DFT results

crystal & symmetry & case & theory & remark & result \\
\hline
(11$\bar{2}$0)-oriented Al$_{4}$Ge$_{2}$NiY surface & R$\bar{3}$m, no. 166 & 10.2 Å film & DFT (LDA) & - & WF 4.22 eV \\
La$_{2}$Se$_{3}$ & P2$_{1}$/m, no. 11 & neutral La$_{i}$, 30-atom cell, Se-rich & DFT-r2SCAN & - & formation energy 5.11 eV \\
(11$\bar{2}$0)-oriented CuRh$_{3}$ surface & P$\bar{6}$m2, no. 187 & 6.7 Å film & DFT-HSE06 & - & electronic density of states near the Fermi level (within about 0.2 eV) 0.991 states/eV per atom \\
AsAu$_{2}$Ba$_{2}$Sn & P$\bar{6}$m2, no. 187 & neutral V$_{As}$, 24-atom cell & WC & doubtful & electronic density of states near the Fermi level (within about 0.4 eV) 0.410 states/eV per atom \\
In$_{2}$Mg$_{6}$Zn & P$\bar{6}$2m, no. 189 & neutral V$_{In}$, 27-atom cell, from the pure elements & PET-OMat-S (machine-learned potential) & - & formation energy 1.01 eV \\
Br$_{2}$Cl$_{4}$Cs$_{2}$Sn & I4/mmm, no. 139 & - & DFT-PBEsol & doubtful & theoretical widest gap in the density of states around E$_{F}$ 2.334 eV \\
Ta2NbMo2S10 & Cm & sheet, 2 layers & rVV10 & - & cleavage energy E$_{cl}$ 0.50 J m⁻² \\
(010)-oriented Cd$_{3}$Se$_{2}$Te surface & Cc, no. 9 & 7.6 Å film & vdW-DF-cx & doubtful: it includes the strain energy of another functional's geometry & specific surface energy 0.35 J m⁻² \\
CdO$_{3}$Zn$_{2}$ & Cc, no. 9 & S$_{O}$ (site 1 of 3), 1 in 18 & DD-RSH-CAM & - & theoretical widest gap in the density of states around E$_{F}$ 2.444 eV; theoretical electronic gap between occupied and empty levels 2.444 eV \\
(100)-oriented Au$_{2}$GaLa$_{2}$ surface & P4/mbm, no. 127 & 15.7 Å film & DFT-r2SCAN & - & specific surface energy 1.02 J m⁻² \\
(101)-oriented CaCl$_{2}$ surface & P4$_{2}$/mnm, no. 136 & 3.5 Å film & DFT-HSE06 & - & ionization potential 7.55 eV \\
TaW4S9Te & R3m & neutral W vacancy (site 2 of 4), 45-atom cell & DFT-HSE06 & - & electronic density of states near the Fermi level (within about 0.4 eV) 0.178 states/eV per atom \\